crystal & case & method & remark & shortest interfacial C–Ru bond, adsorbate C to surface Ru [Å] & max. C-C bond length (adsorbate) [Å] \\
\hline
CCHC(C)CHCHCC adsorbed on Ru(0001) precovered with 3.9 O per nm² & 1.02 nm² cell & rev-vdW-DF2 & the layer rearranges into a higher form than its reference, and a lower one may exist & 1.92 & 1.48 \\